orthorhombic AsBi2Mg4O12P (Amm2, #38); GGA-PBEsol; volume: 12.7 Å³ per atom
monoclinic Ba4CuNaO6 (C2/m, #12); MACE-MPA-0 (machine-learned potential); ΔEf: -2.14 eV/atom
rhombohedral F6GaV (R-3, #148); PBEsol+U+SOC; net magnetic moment μ: 0.25 μ_B/atom
trigonal MgO3Zn2 (P-3m1, #164); r2SCAN meta-GGA; density: 5.853 g/cc; average nearest-neighbour interatomic distance: 2.117 Å; unit-cell edge length a: 3.008 Å; lattice constant c: 7.350 Å; mean distance between the zinc site and the 6 closest atoms: 2.139 Å
tetragonal BaMg (P4/mmm, #123); AM05; volume: 39.9 Å³ per atom
rhombohedral MgSnTe2 (R-3m, #166), under an applied pressure of 2 GPa; PET-OMAD-S (machine-learned potential) (remark: without LO-TO splitting); ω_max(Γ): 253 cm-1
Li2ZnSiS4 (I-42m); vdW-DF2 (remark: without LO-TO splitting); ω_max(Γ): 480 cm-1
hexagonal B2InSZr4 (P-6m2, #187); mBEEF (remark: doubtful: it includes the strain energy of another functional's geometry); ΔEf: -0.91 eV/atom
Be5CdTe6 (P31m); r2SCAN meta-GGA; density: 5.228 g/cc; average nearest-neighbour interatomic distance: 2.477 Å; unit-cell edge length a: 7.086 Å; lattice constant c: 6.742 Å; mean distance between the beryllium site and the 4 closest atoms: 2.466 Å
tetragonal AuLa2LiO2Te2 (P-4m2, #115); GGA-PBEsol (remark: without LO-TO splitting); ω_max(Γ): 402 cm-1
hcp Ti, uniaxial [11-20] strain of +1%, laterally clamped; GGA-PBEsol (remark: without LO-TO splitting); ω_max(Γ): 190 cm-1
orthorhombic AlBNP (Pmm2, #25); r2SCAN meta-GGA; volume: 11.2 Å³ per atom